Simulation summary

- TaW3Mo4 (space group Pmmm): HSE06 density of states within about 0.4 eV of the Fermi level 0.364 states/eV per atom
- V2Te3 (space group R-3c), neutral V vacancy, 30-atom cell: PBEsol density of states within about 0.4 eV of the Fermi level 0.791 states/eV per atom, spin polarisation near the Fermi level 3.48 %, net spin moment of the cell 1.459 μB, largest spin moment on one atom 1.593 μB
- tetragonal potassium hexachloroniobate(IV) (space group P4/mnc), Vac_{Nb}⁰, 36-atom host supercell: HISS density of states within about 0.4 eV of the Fermi level 0.359 states/eV per atom
- trigonal Pt3 Se8 Ta1 (space group P-3m1), S_{Se} (site 2 of 4), site fraction 1/24: HSE06+D3(BJ) density of states within about 0.4 eV of the Fermi level 0.158 states/eV per atom
- monoclinic Ga1 Mg2 Sn1 Sr2 (space group P2₁/m): optB86b-vdW density of states within about 0.4 eV of the Fermi level 0.453 states/eV per atom
- orthorhombic Ag1 Au1 Cu4 Sn2 (space group Amm2), Sn_{Cu}⁰ (site 1 of 2), 32-atom host supercell: r²SCAN+SOC density of states within about 0.4 eV of the Fermi level 0.257 states/eV per atom
- orthorhombic Au1 Ir2 Zn3 (space group Cmmm), Au_{Ir}⁰, 24-atom host supercell: LDA density of states within about 0.4 eV of the Fermi level 0.279 states/eV per atom
- Ta2W (space group C2/m), Mo substituting for W, 1 in 12: PBEsol density of states within about 0.4 eV of the Fermi level 0.912 states/eV per atom
- Y3Pd2Si3 (space group P21/m): PBEsol density of states within about 0.4 eV of the Fermi level 0.497 states/eV per atom
- monoclinic Ba2 Ga1 Te4 (space group P2₁/m), P_{Te} (site 2 of 3), site fraction 1/16: PBEsol (remark: doubtful: the k-mesh, or the interpolation on it, may be too coarse) density of states within about 0.4 eV of the Fermi level 0.327 states/eV per atom
- trigonal Hf3 Sc1 Zn8 (space group P3m1), Cᵢ⁰, 36-atom host supercell: HSE06 density of states within about 0.4 eV of the Fermi level 0.547 states/eV per atom
- Heusler HfCu₂Al (space group Fm-3m), Vac_{Al}⁰, 32-atom host supercell: PBEsol density of states within about 0.4 eV of the Fermi level 0.322 states/eV per atom
- tetragonal Au3 Ti2 (space group I4/mmm): r2SCAN density of states within about 0.4 eV of the Fermi level 0.725 states/eV per atom, spin polarisation near the Fermi level 27.31 %, largest spin moment on one atom 0.684 μB
- monoclinic Ge4 Pd2 Sc3 (space group C2/m), Vac_{Pd}⁰, 27-atom host supercell: r2SCAN density of states within about 0.4 eV of the Fermi level 0.400 states/eV per atom
- monoclinic Mo1 Ni3 Pt4 (space group C2/m): vdW-DF-cx density of states within about 0.4 eV of the Fermi level 1.388 states/eV per atom, largest spin moment on one atom 0.293 μB
- tetragonal indium bismuthide (space group P4/nmm): LDA (VWN) density of states within about 0.4 eV of the Fermi level 0.356 states/eV per atom